| Formula | Space group | System | Theory | Result |
|---|---|---|---|---|
| TlInGeCl6 | P312 | - | r²SCAN+rVV10 | electrons per atom (filled shells, Tl 6s) 2.0; band centre from the valence band top (filled shells, Tl 6s) -3.24 eV; electrons per atom (filled shells, Tl 6p) 0.7; electrons per atom (filled shells, In 5s) 0.8; band centre from the valence band top (filled shells, In 5s) -7.12 eV; electrons per atom (filled shells, In 5p) 1.4 |
| FeRuPtGa | F-43m, No. 216 | 99Ru nuclear gamma resonance (NGR) spectrum | r2SCAN | isomer shift against Ru metal (Ru) -0.56 mm/s; quadrupole coupling (Ru) 0.00 mm/s |
| caesium cobaltinitrite | Fm-3, No. 202 | - | r²SCAN+U | formation energy -0.88 eV/atom |
| LiMnBr<sub>4</sub> | P-1, No. 2 | - | r²SCAN+U+rVV10 | volume 25.4 Å³/atom |
| C14H10N4O6S | P-1 | - | r²SCAN+rVV10 shifted to the HSE06 gap | computed onset above band gap 0.05 eV; onset of direct absorption at 10 per μm 2.67 eV; direct absorption at 589 nm 0.00 per μm; efficiency of an ideal solar cell 0.5 μm thick by direct absorption 13.0 % |
| WNi<sub>12</sub>Zn<sub>3</sub> | P4/mmm, No. 123 | - | r2SCAN | computed band gap 0.00 eV |
| MnNiP<sub>2</sub> | Pmc2<sub>1</sub>, No. 26 | - | r2SCAN | formation energy -0.49 eV/atom |
| La7Mg | Fm-3m | - | r2SCAN | absorption of a small sphere in water (400 to 700 nm) 13 μm²/μm³; absorption of a small sphere in water (700 to 1350 nm) 2.8 μm²/μm³ |
| C<sub>24</sub>H<sub>22</sub>CoN<sub>8</sub>O<sub>4</sub>S<sub>2</sub> | P-1, No. 2 | - | HSE06 | computed band gap 3.03 eV |
| RbKZrO3 | C2/c | - | r2SCAN | formation energy -2.67 eV/atom |
| Y<sub>2</sub>Pt<sub>9</sub>Al<sub>16</sub> | Immm, No. 71 | - | r2SCAN | absorption of a small sphere in water (400 to 700 nm) 18 μm²/μm³; absorption of a small sphere in water (700 to 1350 nm) 5.7 μm²/μm³ |
| Sr<sub>2</sub>Au<sub>5</sub>Zn<sub>5</sub> | Pmmm, No. 47 | - | r2SCAN | colour CIELAB (L*) 88; colour CIELAB (a*) -1; colour CIELAB (b*) 5; colour CIELAB (C*) 5 |
| Co3(AsO4)2 | P21/c | - | r²SCAN+U | elastic constant (C11) 195 GPa; elastic constant (C12) 84.6 GPa; elastic constant (C13) 83.0 GPa; elastic constant (C22) 221 GPa; elastic constant (C23) 88.1 GPa; elastic constant (C33) 190 GPa |
| Ba2Au6InAl | C2/m | - | r2SCAN | states at Fermi level with spin-orbit coupling 0.36 per eV per atom |
| Ag<sub>2</sub>GeTeS<sub>2</sub> | Imm2, No. 44 | - | r²SCAN+rVV10 | electron density of states mass 0.13 m_e; effective density of conduction states at 300 K 1.2e+18 per cm³; distance to the next conduction band 1.50 eV; hole mass 0.39 m_e; hole density of states mass 0.85 m_e; effective density of valence states at 300 K 2e+19 per cm³ |
| CaPdSn<sub>2</sub> | P2<sub>1</sub>/m, No. 11 | - | r2SCAN | formation energy -0.65 eV/atom |
| MnRh<sub>5</sub>Se<sub>8</sub> | F-43m, No. 216 | - | r2SCAN | gap slope with pressure -14.6 meV/GPa; computed gap slope with log volume 1.37 eV; log moment slope with log volume 0.88; hydrostatic bulk modulus 93.6 GPa |
| TaNbAl<sub>2</sub> | P4/mmm, No. 123 | - | r2SCAN | reflectance (450 nm) 47 %; reflectance (550 nm) 58 %; reflectance (633 nm) 60 %; reflectance (650 nm) 61 % |
| CuRuO4 | Pnc2 | - | r2SCAN | bulk modulus 192 GPa |
| SrCa4La | P4/mmm | - | r2SCAN | formation energy 0.04 eV/atom |
| Zn2InCr3S8 | R-3m | - | r2SCAN | largest spin moment within a sphere 2.77 μB |
| PbZr<sub>2</sub>O<sub>2</sub> | I4/mmm, No. 139 | - | r2SCAN | formation energy -2.28 eV/atom |
| GaCmO<sub>3</sub> | Pnma, No. 62 | - | r2SCAN | net moment 0.00 μB per formula unit |
| Na<sub>2</sub>CuFeO<sub>4</sub> | P2/m, No. 10 | - | r²SCAN+U | formation energy -1.48 eV/atom |
| Bi<sub>14</sub>O<sub>20</sub>(SeO<sub>4</sub>) | P1, No. 1 | - | r2SCAN | electron density of states mass 2.4 m_e; effective density of conduction states at 300 K 9.2e+19 per cm³; distance to the next conduction band 0.09 eV; hole mass 6.0 m_e; hole density of states mass 6.2 m_e; effective density of valence states at 300 K 3.9e+20 per cm³ |
| Y2UPuO8 | Pmmm | - | r²SCAN+U | mean Bader basin volume (Y) 11.8 Å³; mean Bader basin volume (U) 13.7 Å³; mean Bader basin volume (Pu) 15.3 Å³; mean Bader basin volume (O) 12.4 Å³ |
| Tl<sub>6</sub>MnCl<sub>8</sub> | Fm-3m, No. 225 | - | r²SCAN+U+rVV10 | nearest neighbours (Mn–Cl) 2.58 Å; nearest neighbours (Tl–Cl) 3.14 Å |
| Ti<sub>4</sub>GaSnN<sub>2</sub> | P-6m2, No. 187 | - | r2SCAN | permittivity at 633 nm (ε1) 3.9; permittivity at 633 nm (ε2) 23 |
| CsAc(CO3)2 | C2/c | - | r2SCAN | volume 16.7 Å³/atom |
| MnAl3 | P42/mnm | - | r2SCAN | reflectance (450 nm) 49 %; reflectance (550 nm) 50 %; reflectance (633 nm) 49 %; reflectance (650 nm) 49 % |
| ScPd<sub>9</sub>Ag<sub>2</sub> | P4/mmm, No. 123 | - | r2SCAN | states at the Fermi level 0.85 per eV per atom |
| Cu2 Se4 Tl2 U1 | No. 12 | - | r²SCAN+rVV10 | site moments (Cu) -0.03 μB; site moments (U) 2.02 μB |